compound  space group  method  Δn  refractive index  experiment
Ni2In-type CaF2  P63/mmc  r2SCAN, of the electrons alone, at long wavelengths  0.058  1.559  CaF2 (Fm-3m): size of the birefringence = 0.0025 (evaporated film, from columnar microstructure, optic axis normal to film), refractive index = 1.4 (average value)